* Al₄Pt₂Ru [No. 166], -1% uniaxial strain along [0001]: HSE density of states within about 0.2 eV of the Fermi energy 0.211 states/eV per atom, strain energy per atom 1.237 meV per atom, longitudinal stress in uniaxial tension (+) or compression (−) -2.665 GPa
* AuMgY₂ [No. 123]: LAK density of states within about 0.2 eV of the Fermi energy 0.684 states/eV per atom, ⟨vF⟩ 4.278 10⁵ m/s
* AgIrTi₄ [No. 123]: vdW-DF3-opt2 density of states within about 0.2 eV of the Fermi energy 0.540 states/eV per atom
* Y5SbP4 [Immm], +4.5% shear strain between [010] and [001]: OFR2 density of states within about 0.2 eV of the Fermi energy 0.115 states/eV per atom
* Hf4Al2CF [P-3m1], on the lattice of Hf4Al2CN: HSE density of states within about 0.2 eV of the Fermi energy 0.246 states/eV per atom
* HfSe₂Te₂Zr [No. 12], -1.6% biaxial strain in the (100) plane: rev-vdW-DF2 density of states within about 0.2 eV of the Fermi energy 0.175 states/eV per atom
* AlIn₇ [No. 187]: HISS+SOC density of states within about 0.2 eV of the Fermi energy 0.376 states/eV per atom
* Ag₃Pt₅ [No. 38], on the lattice of Ag3Au5: HSE density of states within about 0.2 eV of the Fermi energy 0.476 states/eV per atom